First-principles data

Compound  Symmetry  Theory  Theoretical density [g/cm³]  Energy relative to competing phases [meV atom⁻¹]  Cohesive energy per atom [eV atom⁻¹]  D(EF) [per eV per atom]
ordered Zr0.5Ti0.5Sb  P21  r²SCAN  7.44  48  4.51  0.49